Simulation summary

| Formula | System | Method | Total spin magnetic moment of the cell [Bohr magnetons] | Highest spin moment of any atom [Bohr magnetons] |
|---|---|---|---|---|
| MnPt2Se6 | selenium-site phosphorus (P(Se)) (next to 1 Mn and 2 Pt) in a sheet, 1/18 substitution | r2SCAN | 10 | 3.385 |